Compound & Space group & Case & Theory & Remark & Result \\
\hline
Co2Pt2Ni3 & R-3m & (11-20) surface, 5.2 Å film & DFT (r2SCAN) & - & γ$_{surf}$ 2.10 J/m2 \\
Co$_7$Cu$_3$ & P$\bar{6}$m2 & Ag on the Cu site (site 2 of 2), doped with 11.1% silver & DFT-PBEsol & - & electronic density of states near the Fermi level (within about 0.4 eV) 1.002 states/eV per atom; spin polarization around the Fermi energy -53.64 %; net μ$_{spin}$ per cell 32.34 μB; maximum local spin moment 1.566 μB \\
Ga$_4$BNP$_4$(010) slab & Cm & thickness t = 7.2 Å & DFT-PBEsol & - & calculated bandgap 0.99 eV \\
EuCuOSe & P4/nmm & - & BEEF-vdW & - & electronic density of states near the Fermi level (within about 0.2 eV) 1.381 states/eV per atom; spin polarization around the Fermi energy 82.85 %; maximum local spin moment 6.218 μB \\
LuPtP & P-6m2 & (11-20) surface, 4.1 Å film & r2SCAN+SOC & - & electronic density of states near the Fermi level (within about 0.2 eV) 0.469 states/eV per atom \\
KYSiSe4 & P21 & - & DFT-PBEsol & - & E$_{form}$ -1.23 eV atom⁻¹ \\
wurtzite-stannite Cu$_2$CdSiS$_4$ & - & As on the Si site, on 1 of 4 sublattice sites & DFT (r2SCAN) & - & net μ$_{spin}$ per cell 1 μB; maximum local spin moment 0.153 μB \\
SrSbO$_2$Cl(010) slab & P2$_1$/m & thickness t = 12.5 Å & DFT (r2SCAN) & - & γ$_{surf}$ 0.46 J/m2 \\
Ni$_3$In$_4$ & C2/m & - & MACE-MPA-0 (machine-learned potential) & - & cell volume per atom 18.5 A^3/atom \\
Pb$_2$AsI & R3m & P on the As site, on 1 of 7 sublattice sites & DFT-PBEsol & - & substitutional energy 0.12 eV \\
YPd$_5$Si & P4/mmm & neutral Pd vacancy (11-fold site), 28 atoms per supercell & DFT (LDA) & - & electronic density of states near the Fermi level (within about 0.4 eV) 0.192 states/eV per atom \\
Hf$_2$V$_3$Fe & R$\bar{3}$m & Sc on the Hf site, on 1 of 8 sublattice sites & DFT (r2SCAN) & - & electronic density of states near the Fermi level (within about 0.4 eV) 1.080 states/eV per atom \\
Ta$_4$Pt$_4$Si$_3$Ge & Pm & - & optPBE-vdW & - & electronic density of states near the Fermi level (within about 0.4 eV) 0.500 states/eV per atom \\
Ag2B2MnO6 & R-3 & Al substituting for B, 1 in 8 & vdW-DF-cx & - & net μ$_{spin}$ per cell 12 μB; maximum local spin moment 2.698 μB \\
Ti$_4$GaC$_2$S(11$\bar{2}$0) slab & P$\bar{6}$m2 & thickness t = 4.7 Å & hybrid DFT (HSE06) & doubtful: it includes the strain energy of another functional's geometry & γ$_{surf}$ 2.48 J/m2 \\
Co3Al & P-6m2 & (11-20) surface, 7.7 Å film & DFT (r2SCAN) & - & electronic density of states near the Fermi level (within about 0.2 eV) 0.756 states/eV per atom; spin polarization around the Fermi energy -40.64 %; maximum local spin moment 2.059 μB \\
CoAlCl$_6$ & C2 & 2D sheet, 2 layers thick & GW (G0W0@r2SCAN) & - & calculated minimum direct band gap 4.467 eV \\
Lu2Au2In & P4/mbm & (100) surface, 7.7 Å film & hybrid DFT (HSE06) & doubtful: it includes the strain energy of another functional's geometry & γ$_{surf}$ 1.34 J/m2 \\
CuMnSeTe & Cm & neutral Se vacancy, 32 atoms per supercell & HISS & - & net μ$_{spin}$ per cell 1.619 μB; maximum local spin moment 4.603 μB \\
MgHgTe2 & P3m1 & (11-20) surface, 9.2 Å film & TM & - & ionization potential 5.46 eV \\
W$_4$MoS$_{10}$ & R3m & - & r2SCAN0 & - & calculated largest E$_g$ near the Fermi energy 2.045 eV; calculated HOMO-LUMO gap 2.045 eV \\
Cs$_2$AgNbS$_4$(010) slab & Fddd & thickness t = 10.6 Å & DFT (LDA) & - & ionization potential 4.74 eV \\
DyHg & Pm$\bar{3}$m & - & DFT (r2SCAN) & - & net spin moment 2.36 μB per atom \\
In4BiTe2 & I41/amd & S substituting for Te, 1 in 8 & DFT (r2SCAN) & - & lattice constant c 9.612 Å; mean dopant-site bond length (CN = 6) 2.899 Å; change in cell volume per atom -1.127 % \\